We ran MACE-MPA-0 (machine-learned potential) on Pb2AsTaO6 (Amm2, orthorhombic) and found that its E_f is -1.87 eV atom⁻¹.
We ran PET-MAD-S 1.6 (machine-learned potential) on Hg4S3Te (P3m1, trigonal) and found that its E_f is -0.19 eV atom⁻¹.
We ran PW91 on Mg2SnZn2O5 (R3m, rhombohedral) and found that its E_f is -1.80 eV atom⁻¹.
We ran PET-OMat-S (machine-learned potential) on ScInN2 (P-3m1, trigonal) and found that its E_f is -0.84 eV atom⁻¹.